Crystal & System & Functional & Remark & Result \\
\hline
neutral Cl atom interacting with a neutral Sb atom in vacuum & lowest potential curve found, separated-atom asymptote set to zero & scalar-relativistic r2SCAN & not checked against measurements & interaction energy ΔE_int at 0.25 Å 9075.6 eV; interaction energy ΔE_int at 0.3 Å 6062.2 eV; interaction energy ΔE_int at 0.35 Å 4122.9 eV; interaction energy ΔE_int at 0.4 Å 2893.8 eV; interaction energy ΔE_int at 0.45 Å 2101.1 eV; interaction energy ΔE_int at 0.5 Å 1570.3 eV \\
the reaction Ta(CH3)2Cl2* → Ta(CH3)Cl2* + CH3* on Si-terminated TaSi2(10-12) & - & r2SCAN+rVV10//rev-vdW-DF2 & this method puts whole depositions too far uphill; the surface itself rearranges & ΔE of reaction with adsorbates at infinite separation -1.44 eV \\
the 180° domain wall on (010) in polar orthorhombic (Pca21) Hf0.917Y0.042Nb0.042O2 & with the tetragonal pattern kept and the polar layers in register, one random arrangement of 216 sites & HSE06 on r2SCAN+rVV10 geometries & not checked against measurements; the walls aren't all flat & E_DW 304 mJ/m²; mean barrier for the wall to move one step, held flat (with oxygen staying in its cation tetrahedron) 80 mJ/m² \\
a-Al₂O₃ slab with 7.2 surface OH per nm² & reaction O-H* + WCl5 → O-WCl4* + HCl, surface cell area 1.11 nm², p = 10 Pa & transition-state theory on rev-vdW-DF2//r2SCAN+rVV10 & this method missed its lab check on sticking probabilities; a lower path may exist; includes a surface proton's move; one patch of a glass that a learned potential made; the adsorbed molecule has a nearly broken bond; the slab has a lower form; with estimated vibrations & common logarithm of the net per-site reaction rate in s⁻¹ at 150 °C, competition from other reactions ignored 3.9; common logarithm of the net per-site reaction rate in s⁻¹ at 250 °C, competition from other reactions ignored 4.1; common logarithm of the net per-site reaction rate in s⁻¹ at 350 °C, competition from other reactions ignored 4.0; common logarithm of the net per-site reaction rate in s⁻¹ at 450 °C, competition from other reactions ignored 4.0 \\
p(2×2) buckled-dimer reconstruction of clean Si(100) & band of the antisymmetric deformation of CH3 bonded to C (mixed with the antisymmetric deformation of CH3 bonded to N; scissor of CH2 bonded to C and N; 8 modes per cell) at the reacting site after the step Hf(NEtMe)4 → Hf(NEtMe)3* + NEtMe*, in-plane cell area of 1.2 nm² & r2SCAN+rVV10 & the product may have lower forms & relative weight of the specified vibration in the band 60 % \\
1,3-diisopropyltriazene adsorbed on bare Cu(111) & coverage 0.67 per nm², intact & r2SCAN+rVV10 & - & min. d(N–Cu), adsorbate N to surface Cu 2.02 Å; largest-magnitude change in N-N bond length on adsorption (signed) -0.049 Å; largest C-N bond length change upon adsorption 0.027 Å; largest N-H bond length change upon adsorption 0.020 Å \\
bare Rh(111) surface & F atom (bonded to 3 Rh of the surface; one of 2 alike) of reacted XeF2 (split into Xe (on Rh) and 2 × F (on Rh)), coverage = 1.01/nm2 & PBEsol ΔSCF on r2SCAN+rVV10 geometries & not checked against measurements; other products may be lower & F 1s core-level shift (CLS) from F bound to Xe in gas-phase XeF₂ after conversion to the vacuum scale by adding the adsorbate-free surface's work function -3.30 eV \\
pristine Mo(110) & reaction [C4H9S]* + GaMe3 → Me* + [C4H9S]GaMe2 (GaMe3 = trimethylgallium) at a full inhibitor layer of butanethiol (bound by BuSH → C4H9S* + ½ H2; 5.9 per nm²), surface cell area 1.54 nm², p = 10 Pa & transition-state theory on optB88-vdW//r2SCAN+rVV10 & not checked against measurements; a higher saddle may lie on the way; from a constrained structure, not a true saddle; other bonds change too; with estimated vibrations & common logarithm of the net per-site reaction rate in s⁻¹ at 150 °C, competition from other reactions ignored -30.1; common logarithm of the net per-site reaction rate in s⁻¹ at 250 °C, competition from other reactions ignored -24.6; common logarithm of the net per-site reaction rate in s⁻¹ at 350 °C, competition from other reactions ignored -20.8 \\